Computed values

When cyclo[CCHCH(O)CHCH]* on Ru(101̄1) is calculated with rev-vdW-DF2, the net Bader charge of the adsorbate is -1.02 e, the ΔΦ upon adsorption (1 adsorbate per 0.93 nm²) is -0.47 eV and the ω_max of the adsorbate (harmonic) is 3070 cm^-1.
When Mo((CH3)3CN) adsorbed on Mo(110) precovered with 10.7 O per nm² (1.12 nm² cell) is calculated with rev-vdW-DF2 (remark: the layer rearranges into a higher form than its reference, and a lower one may exist; the layer has a lower arrangement that the search missed), the net Bader charge of the adsorbate is 0.03 e, the change in work function due to adsorption is -1.02 eV and the ω_max of the adsorbate (harmonic) is 3062 cm^-1.
When hexafluorobutadiene adsorbed on dried amorphous SiO2, with strained, exposed Si and 1.4 free OH per nm² (undissociated, 0.69 molecules/nm²) is calculated with r²SCAN+rVV10 (remark: one small patch, and a learned potential made the glass; the surface is metastable, as it has a lower form; at best metastable, as a reacted form is lower in r2SCAN+rVV10), the net Bader charge of the adsorbate is -0.04 e and the E_vac(after adsorption) − E_vac(before adsorption) is -0.01 eV.
We ran r²SCAN+rVV10 on Mo(NMe2)4 adsorbed on amorphous HfO2 with 6.7 OH per nm² (undissociated, 0.84 molecules/nm²) (remark: a lower magnetic state wasn't used; one small patch, and a learned potential made the glass; at best metastable, as a reacted form is lower in r2SCAN+rVV10) and found that its net Bader charge of the adsorbate is 0.06 e and its E_vac(after adsorption) − E_vac(before adsorption) is -0.42 eV.
When neopentane adsorbed on hydroxylated α-Al2O3(0001), with 15.3 bridging OH per nm² (undissociated, 0.73 molecules/nm²) is calculated with r²SCAN+rVV10, the net Bader charge of the adsorbate is 0.01 e and the E_vac(after adsorption) − E_vac(before adsorption) is 0.02 eV.